Simulation summary

MgCd3S2Se2 (Cm) | DFT-PBEsol | calculated electronic band gap: 1.10 eV
CSi₅ (#156) | DFT-PBEsol | calculated electronic band gap: 0.00 eV
SnZnMgGeO₆ (#146) | HSE06@PBE | calculated electronic band gap: 4.19 eV
InTiO₃ (#161) | DFT-r2SCAN | calculated electronic band gap: 0.00 eV
Sb₂Se₃ (antimony selenide) (#62), two-dimensional crystal, thickness 1 layer | DFT (LDA) | calculated electronic band gap: 0.73 eV; vs observed: bulk Sb2Se3 (orthorhombic, Pnma): band gap = 1.2 eV (0 K, approximate)
NbTaSe₈I (#97) | DFT-PBEsol | calculated electronic band gap: 0.00 eV
Zn₃Hg₂CdSe₆(0 1 0) surface (#8), 12.7 Å thick film | HSE06@PBE | calculated electronic band gap: 1.63 eV
AlGa₃P₄ (#121) | DFT-PBEsol | calculated electronic band gap: 1.48 eV
Ga₂PtFe (#123) | DFT-PBE | calculated electronic band gap: 0.00 eV
Ni₂MnGe₂(0 0 1) surface (#63), 9.6 Å thick film | DFT-r2SCAN (remark: doubtful) | calculated electronic band gap: 0.00 eV
Sr₂NF (strontium nitride fluoride), film, in (11-20) orientation,, t_film ≈ 8 Å, surface ∥ parent {110}_cubic, outermost F → Cl | DFT-HSE06 | calculated electronic band gap: 1.41 eV
HfZrO₄ (HZO) (#7), (0 1 0)-oriented surface, 10.5 Å thick film | PBE0@PBE | calculated electronic band gap: 6.56 eV
CoCuO4 (Cmmm), (100) surface, 6.0 Å film | DFT-PBEsol | calculated electronic band gap: 0.00 eV
L12 Ni₃Cu | DFT-PBEsol | calculated electronic band gap: 0.00 eV
cubic aluminum arsenide | DFT-r2SCAN | calculated electronic band gap: 1.86 eV; vs observed: band gap = 2.23 eV
NbTaNa₂S₆ (#146) | optB86b-vdW | calculated electronic band gap: 1.39 eV